## SnCdO2 [P21/m]
LDA results
hole effective mass (harmonic mean over directions): 0.890 m_e

## monoclinic Gd-Au-In compound GdAu6In6 [C2/m]
PBE+U results
magnetic moment per atom: 0.0 μB/atom

## monoclinic ordered NiGe0.5Si0.5 [P2_1/m]
LAK results
calculated band gap: 0.0 eV

## tetragonal lithium tin lead iodide (Li2SnPbI6) [P4/mmm]
PBEsol results
mass per unit volume: 3.931 g/cc
mean nearest-neighbor separation: 3.313 Å
cell length a: 8.684 Å
c-axis lattice parameter: 6.169 Å
mean distance d_avg of the 12 nearest atoms from the Li site: 4.349 Å

## monoclinic Na5InSe2S2 [P2_1], -1% [001] uniaxial strain
PBEsol results
electron effective mass m*: 0.23 m_e

## NiPd [P-6m2]
PET-OMat-S (machine-learned potential) results
volume: 13 Å³/atom

## ZrTiSnS6, sheet
r2SCAN+rVV10 results
calculated band gap: 1.1 eV

## tetragonal vanadium tantalum oxide (VTaO4) [P-4m2], pressure: 2.5 GPa
r2SCAN+rVV10 results
largest single-site spin moment (m_max): 1.858 μ_B